formula & symmetry & system & method & remark & surface energy [J/m2] \\
\hline
ScSeS(110) & #12 & 14.5 Å film & LDA & doubtful: it includes the strain energy of another functional's geometry & 0.91 \\
TiV$_{2}$C(010) & #63 & 4.3 Å film & SevenNet-0 (machine-learned potential) & - & 2.39 \\
Ta$_{4}$AlSi(100) & #97 & 6.2 Å film & HSE06 & doubtful: it includes the strain energy of another functional's geometry & 3.35 \\
GaAl$_{2}$N$_{3}$(100) & #12 & 6.2 Å film & r²SCAN & - & 1.28 \\
TaO & Pm-3m & (110) surface, 15.8 Å film & HSE06 & doubtful: it includes the strain energy of another functional's geometry & 2.94 \\
ordered TiTa$_{0.5}$Nb$_{0.5}$N$_{2}$(100) & #139 & 10.8 Å film & HSEsol & doubtful: it includes the strain energy of another functional's geometry & 1.51 \\
InGaBSb3 & Imm2 & (100) surface, 6.2 Å film & PBEsol & - & 0.55 \\
PtHg & P4/mmm & (110) surface, 16.8 Å film & r2SCAN+rVV10 & - & 1.31 \\
EuCo$_{2}$P$_{2}$(101) & #139 & 10.6 Å film & PBEsol & - & 1.47 \\
trigonal Li3PrSb2 & P-3m1 & (10-10) face, 7.9 Å thick film & r²SCAN & - & 0.88 \\
ordered CrTa$_{0.5}$Nb$_{0.5}$C$_{2}$(11$\bar{2}$0) & #166 & 4.6 Å film & HISS & doubtful: it includes the strain energy of another functional's geometry & 4.18 \\
CuAsO$_{4}$(100) & #109 & 9.5 Å film & MACE-MPA-0+D3(BJ) (machine-learned potential) & - & 0.62 \\
IrRh$_{3}$(100) & #139 & 9.5 Å film & PET-MAD-S 1.6 (machine-learned potential) & - & 2.72 \\
ZrNiGe(100) & #62 & 6.5 Å film & HSE06 & doubtful: it includes the strain energy of another functional's geometry & 2.34 \\
Y2NiSi2 & C2/m & (010) surface, 8.3 Å film & LDA & doubtful: it includes the strain energy of another functional's geometry & 1.99 \\
BaBi$_{3}$(311) & #221 & 4.6 Å film & HSE12s & doubtful: it includes the strain energy of another functional's geometry & 0.34 \\
VNiGa & P63/mmc & (11-20) surface, 8.2 Å film & r2SCAN+SOC & doubtful: it includes the strain energy of another functional's geometry & 1.92 \\
ordered Ta$_{0.5}$Nb$_{0.5}$C(100) & #129 & 6.3 Å film & PBEsol & - & 3.52 \\
MoFe2Al & Fm-3m & (110) surface, 6.1 Å film & r²SCAN & not the ground state; doubtful: it includes the strain energy of another functional's geometry & 2.51 \\
La$_{5}$PtZn$_{4}$(110) & #123 & 7.8 Å film & HSE06 & doubtful: it includes the strain energy of another functional's geometry & 0.83 \\
Cs$_{2}$Cd$_{2}$SnTe$_{4}$(010) & #12 & 4.6 Å film & PBEsol & - & 0.26 \\
Ca3Co4Ga2 & C2/m & (001) surface, 7.7 Å film & HSE06 & doubtful: it includes the strain energy of another functional's geometry & 0.75 \\
SrMgAuAg(11$\bar{2}$0) & #160 & 9.4 Å film & r²SCAN & - & 0.77 \\
AlB2-type ScB2 & P6/mmm & (10-11) surface, 8.5 Å film & PBEsol & - & 2.61 \\